compound  symmetry  system  theory  remark  result  observed
C14 Laves phase DyMg2  P63/mmc  -  r²SCAN  -  α_V/3 at 300 K (r2SCAN, full QHA) 15.7 10⁻⁶/K; proportion of the positive part of the thermal expansion coefficient α at 300 K cancelled by phonons with Grüneisen parameter γ < 0, from the r2SCAN functional 0.00 %; tensile modulus × squared mean CLTE (300 K, r2SCAN) 14.5 J/(m³ K²)  -
monoclinic AgGaTeS  Cc, monoclinic  -  HSE  -  calculated smallest valence-to-conduction band separation at the same k-point 1.58 eV  -
Mg3Zn3Mn2Mo7ON14  P3m1  temperature: 300  Boltzmann equation in r²SCAN  without scattering by spins  orientationally averaged κ_lat at 300 K from r2SCAN 17.0 W/mK  -
Zr4TiO5  P31m  -  Meep, on r²SCAN+U with the gap of HSE06  -  wire-grid PER at 365 nm 28.3 dB; transmission of the wire grid at 365 nm 66 %  -
monoclinic Ta2W3Si10  C2/m, monoclinic  -  r²SCAN  -  modulus of rigidity 178 GPa; elastic modulus 419 GPa  -
cubic Dy6TmS8  Fm-3m, cubic  -  r²SCAN  -  room-temperature resistivity 29.2 μΩ·cm  -
Ba6NiIn2  P-62m  -  GGA-PBEsol  -  density 5.26 g/cc; Fermi-level density of states 1.22 per eV per atom  -
NiAlSi  F-43m  -  PBEsol with the coupling to phonons  -  γ 3.23 mJ/(mol K²)  -
Cu2CdP8  P-1  -  r²SCAN+rVV10  -  atomic volume 18.3 Å^3/atom  -
MgHf2CoNi2Sb3  Cm  -  Meep, on r²SCAN with the gap of HSE06  -  wire-grid PER at 365 nm 48.6 dB; transmission of the wire grid at 365 nm 60 %  -
cubic Mg3HgTe4  P-43m, cubic  (310) facet  r²SCAN  -  surface energy 0.43 J/m2  -
tetragonal NiCu2Zn  I4/mmm, tetragonal  -  r²SCAN  -  heat of formation -0.08 eV/atom  -
tetragonal NbTcN  P4/mmm, tetragonal  -  r²SCAN  -  heat of formation -0.73 eV/atom  -
trigonal Ba3C6F5  P3m1, trigonal  (0001) facet  r²SCAN  -  surface energy 0.35 J/m2  -
monoclinic As2SeS2  P21/c, monoclinic  -  HSE  -  calculated smallest valence-to-conduction band separation at the same k-point 2.62 eV; bandgap calculated with spin–orbit coupling (SOC) 2.46 eV  As2SeS2 (amorphous): optical gap = 2.1 eV
monoclinic Tl4O3  P21/m, monoclinic  -  HSE06 with spin-orbit coupling  -  offset of the lowest direct bandgap above the fundamental bandgap (HSE06 hybrid functional with spin–orbit interaction) 0.26 eV; spin–orbit lowering of the HSE06 gap E_g 0.06 eV  -
cubic MgIn6As4Se4  F-43m, cubic  (100) facet  r²SCAN+rVV10  may be polar  surface energy 0.83 J/m2  -
hexagonal CsTa3Te3  P63/m, hexagonal  -  r²SCAN  -  atomic volume 32.2 Å^3/atom  -
tetragonal Hf2Ni2AlAs  I-42d, tetragonal  -  r²SCAN  -  bulk elastic modulus 146 GPa  -
BaIr4Si4  I4/m  -  r²SCAN  -  density 10.66 g/cc; energy relative to competing phases 30 meV atom⁻¹; crystal binding energy relative to isolated atoms 6.29 eV/atom; Fermi-level density of states 0.37 per eV per atom  -
trigonal ScAlCO  P-3m1, trigonal  -  HSE06 with spin-orbit coupling where it matters, over all directions  -  CBM effective mass 0.65 m_0  -
orthorhombic SrB2O4  Pccn, orthorhombic  -  r²SCAN0  -  heat of formation -2.95 eV/atom  -
ZrTl3  I4/mmm  -  r²SCAN+rVV10  -  magnetic moment 0.00 Bohr magnetons per atom  -
monoclinic PtGe2S  P21/c, monoclinic  -  r²SCAN  -  heat of formation -0.35 eV/atom  -
tetragonal Hf4Si3AsTe4  P-42m, tetragonal  -  r²SCAN  -  electrical resistivity of a square nanowire 8 nm wide at 300 K (r2SCAN) 25.4 μΩ·cm  -
monoclinic Ag2In2Te3S  C2, monoclinic  -  r²SCAN+rVV10  -  modulus of rigidity 14 GPa; elastic modulus 37 GPa  -
Mo4BS8Cl3  P-6  -  r²SCAN+rVV10  -  density 3.73 g/cc; energy relative to competing phases 16 meV atom⁻¹; crystal binding energy relative to isolated atoms 4.70 eV/atom  -
monoclinic PtHfTe4  P21/m, monoclinic  -  vdW-DF3-opt2  -  atomic volume 27.9 Å^3/atom  -
orthorhombic Sr2PtSb2  Cmc21, orthorhombic  -  r²SCAN  -  modulus of rigidity 18 GPa; elastic modulus 49 GPa  -
orthorhombic Ti2VO6  Pmn21, orthorhombic  double counting: following, bands: r2scan, kelvin: 600, wavelength: 633  r²SCAN+DMFT at 600 K with no U on the anions, paramagnetic, at long wavelengths  -  long-wavelength refractive index from DMFT 2.78  -
tetragonal HgAl2SiSb4  I-42m, tetragonal  -  r²SCAN  -  density 5.36 g/cc; energy relative to competing phases 59 meV atom⁻¹; crystal binding energy relative to isolated atoms 2.89 eV/atom  -
ScBeCF  R-3m  -  HSE  -  calculated smallest valence-to-conduction band separation at the same k-point 3.10 eV  -